Simulation summary

When a (0001) film of SiO2 (about 9 Å thick) is calculated with PBEsol, the E_vac − E_VBM is 8.37 eV.